DFT results

## AlN(10-10), with one OH on each top Al and one H on each top N, Cl atom (bonded to Al; accepting an H bond from O) of intact adsorbed AlMe2Cl, coverage 1.08 per nm²
r2SCAN on r2SCAN+rVV10 geometries results
remark: the surface is metastable, as it has a lower form
ground-state QTAIM charge of Cl: -0.83 e
net Bader charge of the core-ionized chlorine atom, core-hole charge included: -0.02 e
adsorbate's uptake of Bader electrons in response to core ionisation (overstates the charge transfer): 0.10

## CH3 adsorbed on Ir(111) with a precoverage of 2.9 CH2CHCH2 nm⁻², in-plane cell area 1.03 nm²
rev-vdW-DF2 results
remark: this method missed its lab check on clean surfaces
adsorption energy ΔE_ads (exothermic negative): -2.08 eV
ΔΔE_ads vs. clean surface (positive = weaker binding): 0.14 eV

## the gas-phase dissociation RuH(hfac)(CO)2 → RuH(CO)2 + hfac, hfac: hexafluoroacetylacetonato
r2SCAN-D4//ωB97X-D3(BJ) results
remark: not checked against measurements
energy required to break the bond at T = 0 K: 4.91 eV

## ferroelectric orthorhombic (Pca2_1) ZrO2 with 3.12% uncompensated oxygen vacancies (per O site), film normal (111), -2% biaxial strain, Zr32O62 supercell, collective polarization reversal by polar-spacer layer role swap
HSE06 on r2SCAN+rVV10 geometries results
remark: not checked against measurements
ferroelectric switching energy barrier: 29.9 meV per formula unit

## clean InAs(111)B(2×2) slab, reaction As2(g) → As2* (adsorption of a growth species), A = 1.92 nm² per surface cell
HSE06-D3(BJ)//r2SCAN+rVV10 results
remark: not checked against measurements; a bond of the slab itself opens
ΔE_ads (negative when energetically favorable): -1.30 eV

## a-SiO2 with 4.1 surface OH sites per nm², band of the Si-O stretch of OH bonded to Si (mixed with the bend of OH bonded to Si; motion of the slab's own bonds; the highest in wavenumber of 3 such; one mode per cell) at the reacting site after the step (O)2Hf(NEtMe)2* + H2O → (O)2Hf(NEtMe)(OH)* + HNEtMe (earlier: Hf(NEtMe)4 binds at O-H and loses NEtMe as HNEtMe, then the grafted group loses NEtMe as HNEtMe to another O-H), in-plane cell area of 1.5 nm²
rev-vdW-DF2 results
remark: one small patch, and a learned potential made the glass; the product may have lower forms
average length of the bonds undergoing the stretching vibration: 1.607 Å

## gaseous AsCl2(NiPr2), name: dichloro(diisopropylamino)arsine
PBE0-D3(BJ)//ωB97X-D3(BJ) results
remark: not checked against measurements; the ion is at best metastable
ionization energy (adiabatic): 7.84 eV

## amorphous indium-zinc oxide (2:1 In:Zn), In atom (bonded to 6 O; to 5 O without the defect; 3.88 Å from the defect) at an O vacancy holding two H (charge 0; as two H on metals; the missing O was bonded to 3 In and 1 Zn; nearest metals In at 2.0 Å, In at 2.1 Å, In at 2.4 Å, Zn at 2.7 Å and In at 3.3 Å)
HSE06 on r2SCAN geometries results
remark: such values missed their lab check, which had only other elements; a learned potential made the glass
¹¹⁵In NQCC (C_Q): -169 MHz

## EtOH adsorbed on chlorinated α-Al2O3(0001), with 5.1 terminal Cl and 5.1 bridging OH per nm², molecularly adsorbed at 0.73 per nm²
r2SCAN+rVV10 results
length of the shortest adsorbate-to-surface O-Al bond: 2.08 Å
minimum H-bond length, surface O-H···O (H···acceptor distance): 1.54 Å
largest change in C-O bond length on adsorption: 0.068 Å
largest change in O-H bond length on adsorption: 0.014 Å
largest change in C-H bond length on adsorption: -0.011 Å

## non-crystalline In–Ga–Zn oxide with [In]:[Ga]:[Zn] = 2:3:1, In atom (neighbours O at 2.05, 2.06, 2.14, 2.24, 2.48 and 2.55 Å; nearest metal Ga at 3.05 Å; 2.73 Å from the defect) at interstitial H (charge +1; as a hydroxyl; nearest metals Zn at 2.3 Å, Ga at 2.6 Å, In at 2.6 Å, In at 2.7 Å and Ga at 2.9 Å)
LAK ΔSCF on r2SCAN geometries results
remark: not checked against measurements; a learned potential made the glass; without the cell's charged background, about 0.2 eV higher per unit of positive charge
ΔBE(In 3d) relative to the In mean in the defect-free film: 0.21 eV

## perovskite SrTiO3 with 2 Na for Sr and 2 Ta for Ti in 8 formula units, one quasi-random cell, stress-free, space group Cm, pseudocubic axes a ≤ b ≤ c
PBEsol on r2SCAN+rVV10 geometries results
remark: this method missed its lab check
electronic contribution to the permittivity along a: 5.71
electronic dielectric constant ε∞ along b: 5.81
high-frequency relative permittivity parallel to the c axis: 5.81

## diamond (carbon), substitutional molybdenum atom, charge +2, atom: C with 3 C at 1.47 to 1.62 Å and 1 Mo at 1.81 Å, 1.8 Å from the defect
HSE06 ΔSCF on r2SCAN geometries results
remark: such values missed their lab check; one k-point can split like atoms by about 0.3 eV
C 1s core-level shift (CLS) referenced to the ideal bulk crystal: 1.25 eV